Computed values

hexagonal LaPdAs [P6₃/mmc, #194]; HSE06; theoretical VBM–CBM gap 0.00 eV
hexagonal Nb₄InGaB₂ [P-6m2, #187], substitutional Pb impurity at the In site (Pb_In), 1 out of 4; optB88-vdW (remark: doubtful: it includes the strain energy of another functional's geometry); energy of substitution 0.49 eV
hexagonal Zr₄SnC₂Se [P-6m2, #187]; HSE06; density of states N(E) averaged over approximately E_F ± 0.2 eV 0.311 states/eV per atom
trigonal Cd₆STe₅ [P3m1, #156], neutral Cd monovacancy (V_Cd) (site 4 of 6), 36-atom cell, μ_i = μ_i(pure element); WC (remark: doubtful: it includes the strain energy of another functional's geometry); formation enthalpy 2.34 eV